Computed values

* CuAu-ordered In0.5Ga0.5P (P-4m2, no. 115): PET-OMAD-S (machine-learned potential) VRH shear modulus G 34.55 GPa, Hill Young's modulus EH 89.13 GPa, highest zone-center phonon frequency of the computed cell 334.4 cm-1, enthalpy of mixing ΔH_mix from the F-43m end members InP and GaP 21.75 meV atom⁻¹, Voigt-Reuss-Hill Poisson ratio ν_VRH 0.290, longitudinal sound velocity vl (polycrystalline) 5.086 km/s
* fluorite-type strontium fluoride: LDA VRH shear modulus G 37.88 GPa, Hill Young's modulus EH 99.02 GPa, elastic tensor component C11 139.8 GPa, elastic tensor component C12 58.27 GPa, elastic tensor component C44 36.07 GPa, Voigt-Reuss-Hill Poisson ratio ν_VRH 0.307 [measured: shear modulus 35 GPa (cubic, polycrystal, 293 K), Young's modulus 90 GPa (cubic, polycrystal, 293 K), C11 124 GPa (cubic, single crystal, 298 K), C12 44.6 GPa (single crystal, 298 K, adiabatic), C44 31.7 GPa (cubic, single crystal, 298 K), Poisson's ratio 0.29]
* ordered AlP0.5As0.5 (R-3m, no. 166): GFN1-xTB (tight binding) VRH shear modulus G 35.59 GPa, Hill Young's modulus EH 94.12 GPa, elastic tensor component C11 136.7 GPa, elastic tensor component C12 62.21 GPa, elastic tensor component C13 69.60 GPa, elastic tensor component C33 118.6 GPa
* zinc-blende CdS (F-43m), +2% biaxial strain in the (111) plane: GGA-PBEsol VRH shear modulus G 18.30 GPa, Hill Young's modulus EH 49.41 GPa, strain energy per atom 6.102 meV atom⁻¹, avg. in-plane stress (+ = tension) 1.988 GPa, Voigt-Reuss-Hill Poisson ratio ν_VRH 0.350 [measured: unstrained CdS (P63mc): shear modulus 15 GPa, Young's modulus 45 GPa; unstrained CdS (hexagonal, P63mc): Poisson's ratio 0.38 (polycrystal, 293 K)]